Simulation summary

Compound & Space group & System & Functional & Remark & Result \\
\hline
Sn2O3 & R-3 & C on O's site & HSE06 & - & double acceptor level (2-/1-) above E$_{v}$ 1.44 eV; double acceptor level (2-/1-) below E$_{c}$ 1.77 eV \\
AlTa$_{0.65}$Nb$_{0.35}$O$_{4}$ & C2/m, #12 & configurationally random alloy & HSE06 & - & calculated electronic band gap 5.37 eV \\
Ca$_{2}$Ti$_{3}$O$_{8}$ & C2/m, #12 & aluminum substituting for titanium (AlTi), site 2a at 0 0 0 & r2SCAN with HSE06 band edges & further charges may be stable & unpaired electron count at charge 0 1; unpaired electron count at charge -1 0.00 \\
BaSrNb$_{5}$O$_{9}$ & P4/mmm, #123 & configurationally random alloy & r2SCAN & - & mean separation between nearest-neighbor barium and oxygen atoms 2.91 Å; mean separation between nearest-neighbor strontium and oxygen atoms 2.88 Å \\